Computed values

With DD-PBE0 on HSE06 geometries, we obtain for an Al–Nb defect pair (AlHf–NbHf) in monoclinic hafnia (charge +1, spin 1/2, about C1 symmetry, nucleus: Nb with 7 O at 1.94 to 2.27 Å, part of the defect, 4.04 Å from the atom with the most spin) (remark: transition-metal guests' couplings missed their lab check; a lower, rearranged state exists) an isotropic ⁹³Nb hyperfine coupling a of 0.96 MHz and an axial ⁹³Nb hyperfine coupling b (A∥ = a + 2b) of 0.36 MHz.